First-principles data

Q: What does DFT (r2SCAN) give for Mo on Al's site near the interface of amorphous Al2O3 on amorphous InGa3Zn2O8 (0.0 Å into the amorphous InGa3Zn2O8 from interface 1, at a site bonded to 5 O) (remark: one site in one model; the glass itself may hold the carrier)?
A: The thermodynamic charge-state transition energy (+3/+2) measured from the valence band top of amorphous InGa<sub>3</sub>Zn<sub>2</sub>O<sub>8</sub> is 0.63 eV and the thermodynamic charge-state transition energy (+2/+1) measured from the valence band top of amorphous InGa<sub>3</sub>Zn<sub>2</sub>O<sub>8</sub> is 1.71 eV.

Task: estimate the HISS result for Ga on Hf's site near the interface of amorphous HfO2 on amorphous InGa3Zn2O8 (5.8 Å into the amorphous HfO2 from interface 2, at a site bonded to 7 O) (remark: one site in one model; includes a wider rearrangement of the stack; involves a charge at which the stack's own anions bond to each other; the same calculation in HSE06 missed its lab check).
Answer: thermodynamic charge-state transition energy (+1/-1) measured from the valence band top of amorphous InGa<sub>3</sub>Zn<sub>2</sub>O<sub>8</sub> 1.59 eV